Computed values

| crystal | case | theory | remark | result |
|---|---|---|---|---|
| fluorine-terminated m-ZrO$_{2}$($\bar{1}$11) with a F surface density of 18.0 nm⁻² | ligand transfer F* + HCOOH → HCOO* + HF, which hands HCOO to a top Zr atom (originally bonded to 5 F and 3 O), 1.33 nm² cell | RPBE//r2SCAN+rVV10 | not checked against measurements; the starting site has a lower form; the surface is metastable, as it has a lower form | adsorption energy of the reactant in the initial state, negative when bound -0.21 eV; energy of the adsorbed products relative to the separated reactants, before desorption 0.87 eV; energy change of reaction at infinite separation of reactants and products, using the lowest-energy form of the surface found -0.08 eV |
| cubic O$_{3}$Sc$_{2}$ | $\mathrm{V_{O}}$–$\mathrm{N_{O}}$ complex, in its lowest form at each charge | DD-r2SCAN | not checked against measurements | ε(0/-) − E$_{v}$ 5.17 eV; pressure coefficient of the (0/-1) charge transition level with respect to the valence band edge 3 meV/GPa; d(E$_{C}$ − E$_{T}$)/dp, 0/-1 level 5 meV/GPa |